DFT results

When a substitutional Mg impurity at the In site (5-fold site) in Cd3In2O6 in R3m, #160 (1 in every 6 substituted) is calculated with PBEsol (remark: doubtful), the net spin moment of the cell is 0.500 μB and the largest spin moment on one atom is 0.100 μB.
We ran WC on a neutral O vacancy (site 2 of 3) in Sr2CoReO6 in P21/c (40-atom cell) (remark: not the ground state; doubtful: the moment doesn't fit the electron count, so bands are partly filled on this k-mesh) and found that its net spin moment of the cell is 7.543 μB and its largest spin moment on one atom is 2.335 μB.
We ran LDA on a substitutional W impurity at the Hg site in alpha-HgS (1 in every 12 substituted) and found that its net spin moment of the cell is 1.999 μB and its largest spin moment on one atom is 1.107 μB.
We ran r²SCAN on the neutral O self-interstitial in argyrodite Li6PO5Br (52-atom supercell) and found that its net spin moment of the cell is 2 μB and its largest spin moment on one atom is 1.407 μB.
When a substitutional Ni impurity at the Rh site in SrRh2O6 in P-31m, #162 (1 in every 6 substituted) is calculated with HSE06 (remark: doubtful), the net spin moment of the cell is 3 μB and the largest spin moment on one atom is 1.103 μB.
We ran LDA+U on a neutral Ru vacancy in RuGaF6 in R-3 (32-atom cell) and found that its net spin moment of the cell is 6 μB and its largest spin moment on one atom is 1.405 μB.
We ran r2SCAN+rVV10 on a neutral Bi vacancy (7-fold site) in MnBi2Te4 in P-1, #2 (28-atom supercell) (remark: not the ground state) and found that its net spin moment of the cell is 17 μB and its largest spin moment on one atom is 4.476 μB.
We ran rVV10 on a substitutional Cr impurity at the Nb site (site 2 of 2) in Nb2Mo2S3Se5 in P3m1, #156 (1 in every 6 substituted) (remark: doubtful) and found that its net spin moment of the cell is 1.886 μB.
We ran LDA on a neutral Sb vacancy in Ga4As3Sb in I-42m, #121 (40-atom supercell) (remark: doubtful) and found that its net spin moment of the cell is 0.000 μB and its largest spin moment on one atom is 0.000 μB.
We ran PBEsol on Sb substituting for Te (next to 4 Zn) in HgZn2S2Te in P3m1 (1 in 8) (remark: doubtful) and found that its net spin moment of the cell is 0.333 μB and its largest spin moment on one atom is 0.070 μB.
When a substitutional Ga impurity at the Sn site in BaSnO3 in Imma, #74 (1 in every 6 substituted) is calculated with r²SCAN (remark: doubtful), the net spin moment of the cell is 0.993 μB.
When a neutral Ta-on-In antisite defect in InTaO4 in I4_1md, #109 (24-atom supercell) is calculated with PBEsol+SOC (remark: doubtful: the moment doesn't fit the electron count, so bands are partly filled on this k-mesh), the net spin moment of the cell is 1.036 μB, the largest spin moment on one atom is 0.398 μB and the largest orbital moment on one atom, in size is 0.121 μB.
We ran LMBJ on a substitutional Ga impurity at the Zn site in MgZnS2 in P-4m2, #115 (1 in every 8 substituted) and found that its net spin moment of the cell is 1 μB and its largest spin moment on one atom is 0.349 μB.
When a neutral Al vacancy (site 4 of 7) in Al7P2As3Sb2 in R3m, #160 (56-atom supercell) is calculated with rMS-RPBEl (remark: doubtful: the moment doesn't fit the electron count, so bands are partly filled on this k-mesh), the net spin moment of the cell is 1.447 μB and the largest spin moment on one atom is 0.172 μB.
When a substitutional In impurity at the Sn site (next to 3 Br and 3 I) in Sn3Br2I4 in P-3m1, #164 (1 in every 12 substituted) is calculated with TM (remark: doubtful: the moment doesn't fit the electron count, so bands are partly filled on this k-mesh), the net spin moment of the cell is 0.777 μB and the largest spin moment on one atom is 0.259 μB.
When a neutral P vacancy (site 1 of 4) in Ga4BNP4 in Cm, #8 (30-atom supercell) is calculated with LDA (remark: doubtful: the moment doesn't fit the electron count, so bands are partly filled on this k-mesh), the net spin moment of the cell is 0.780 μB and the largest spin moment on one atom is 0.237 μB.